DFT results

* non-crystalline In–Ga–Zn oxide with [In]:[Ga]:[Zn] = 2:1:1, O atom (neighbours Ga at 1.84 Å (which has 4 O), Ga at 1.90 Å (4 O), In at 2.14 Å (5 O); 2.1 Å from the defect) at an O vacancy (charge +2; the missing O was bonded to 1 In, 2 Ga and 1 Zn; nearest metals In at 1.9 Å, Ga at 2.2 Å, Zn at 2.2 Å, Ga at 2.3 Å and Zn at 2.9 Å): r2SCAN ΔSCF (remark: not checked against measurements; a learned potential made the glass; without the cell's charged background, about 0.2 eV higher per unit of positive charge) O 1s core-level binding energy shift relative to the O average in the defect-free film 0.65 eV
* amorphous oxide of In and Ga in the atomic ratio 3:1, O atom (neighbours Ga at 1.83 Å (which has 5 O), Ga at 1.99 Å (6 O), In at 2.14 Å (5 O), In at 2.36 Å (5 O); 2.85 Å from the defect) at an O vacancy (charge 0; the missing O was bonded to 4 In; nearest metals In at 1.7 Å, In at 2.3 Å, In at 2.6 Å, In at 2.7 Å and Ga at 2.9 Å): HSE06 ΔSCF on r2SCAN geometries (remark: not checked against measurements; a learned potential made the glass; it may ionize in a larger cell) O 1s core-level binding energy shift relative to the O average in the defect-free film 0.38 eV
* HfO$_2$/SiO$_2$ gate stack on Si(001), O atom (bonded to 2 Si at 1.61 to 1.65 Å with an angle of 148°; 2.2 Å from the defect's centre; 1.1 Å into the amorphous SiO2 from the Si/SiO2 interface at the channel's upper face) at an O vacancy (charge 0; 0.1 Å into the amorphous SiO2 from the Si/SiO2 interface at the channel's upper face) in a stack: r2SCAN ΔSCF on HSE06 geometries (remark: atoms' shifts narrowly missed their lab check; one small model of the interface) O 1s BE shift vs. the mean BE inside defect-free a-SiO$_2$ on the channel's top surface -0.60 eV
* amorphous InGaZnO$_4$ with an amorphous SiO$_2$ overlayer, added O atom (bonded to 1 Zn at 1.88 Å, 1 Ga at 1.90 Å and 1 In at 2.01 Å; 1.8 Å into the amorphous InGaZnO4 from the interface) at interstitial O (charge -2; 1.8 Å into the amorphous InGaZnO4 from the interface) in a stack: PBEsol ΔSCF on HSE06 geometries (remark: atoms' shifts narrowly missed their lab check; one small model of the interface; includes a wider rearrangement of the stack) oxygen 1s binding energy minus its average over the interior of the amorphous InGaZnO$_4$ lacking the defect -1.20 eV, oxygen 1s chemical shift excluding final-state screening, referred to the average photoemission line inside the amorphous InGaZnO$_4$ film without the defect -1.52 eV, core-hole screening part of the oxygen 1s XPS peak shift from the mean position inside the defect-free amorphous InGaZnO$_4$ layer 0.32 eV
* amorphous oxide of Ga and Zn in the atomic ratio 5:1, O atom (neighbours Ga at 1.82 Å (which has 4 O), Ga at 1.89 Å (5 O), Ga at 1.94 Å (5 O); 3.33 Å from the defect) at interstitial H (charge -1; as H on metal; nearest metals Zn at 1.7 Å, Ga at 1.7 Å, Ga at 2.6 Å, Ga at 2.6 Å and Ga at 3.3 Å): HSE06 ΔSCF on r2SCAN geometries (remark: not checked against measurements; a learned potential made the glass; usually not the lowest form at this charge; without the cell's charged background, about 0.2 eV higher per unit of positive charge) O 1s core-level binding energy shift relative to the O average in the defect-free film -0.46 eV
* low-cristobalite SiO$_2$ (101) facet terminated by single silanols at 4.9/nm², O atom (in C2H6ClO3Si; bonded to O and Si) of the adsorbed product of the step O-SiMe2Cl* + O3 → O-SiMeCl(OOOMe)* (earlier: SiMe2Cl2 binds at O-H and loses Cl as HCl), coverage 0.61 per nm²: PBEsol ΔSCF on r2SCAN+rVV10 geometries (remark: not checked against measurements; the product may have lower forms; less sure, as electrons probably drifted into a level that the hole pulls down) O 1s core-level shift with respect to O bound to another O in gaseous O$_3$ -3.02 eV
* amorphous HfO2 between TaN(001) electrodes with 4.8 more O per nm², O atom (bonded to 1 Ta at 1.99 Å and 2 Hf at 2.11 to 2.34 Å; 2.6 Å from the defect's centre; 1.9 Å into the amorphous HfO2 from the electrode's outer plane) at O on N's site (0.9 Å outside the electrode's outer plane) in a stack: r2SCAN ΔSCF (remark: atoms' shifts narrowly missed their lab check; one small model of the interface; the stack has a lower, rebuilt form) E$_B$(O 1s, with defect) − E$_B$(O 1s, same atom without defect) -0.16 eV
* amorphous InGaZnO$_4$ with an amorphous HfO$_2$ overlayer, O atom (bonded to 1 H at 0.98 Å and 2 Ga at 1.86 to 1.90 Å; bonded to the added H; 4.2 Å into the amorphous InGaZnO4 from the interface) at a Ga vacancy with added 2 H (charge +2; spin moment 1 μB; 2.3 Å into the amorphous InGaZnO4 from the interface) in a stack: PBEsol ΔSCF on HSE06 geometries (remark: atoms' shifts narrowly missed their lab check; one small model of the interface; the mean of any spin-split line; includes a wider rearrangement of the stack; atoms move off their sites) oxygen 1s binding energy minus its average over the interior of the amorphous InGaZnO$_4$ lacking the defect 1.86 eV